Calculated properties

Calculations on the reaction SiClF3* → SiClF2* + F* on Co/Si-terminated CoSi(100) with r2SCAN+rVV10//rev-vdW-DF2 (remark: the same calculation in rev-vdW-DF2 missed its lab check; only an estimate, as no saddle converged; the slab's lower magnetic state isn't used) yield a forward activation barrier from the adsorbed reactant of 0.73 eV and a transition-state energy relative to the gas-phase reactant of 0.20 eV.
Calculations on the reaction CHCHCHC* → CCHCHC* + H* on Co(0001) with RPBE//rev-vdW-DF2 yield a forward activation barrier from the adsorbed reactant of 0.50 eV.
With RPBE//rev-vdW-DF2, we obtain for the reaction Sc(Me-amd)* → Sc(CH3NC(CH3)NCH2)* + H* on Sc/Si-terminated ScSi(010) (axes c < a < b) (Me-amd: N,N'-dimethylacetamidinate) (remark: the program warned about an electronic state; the barrier may be too low, as DFT didn't follow the whole path) a forward activation barrier from the adsorbed reactant of 1.10 eV.
Calculations on the elementary step *Al(CH3CH(CH3)O)(CH3) → *Al(CH3CH(CH3)O) + *CH3 on Al3Ti(110) (Al termination) with rev-vdW-DF2 (remark: this method missed its lab check; the top lies below the separated reactants or products) yield a forward activation barrier from the adsorbed reactant of 0.92 eV.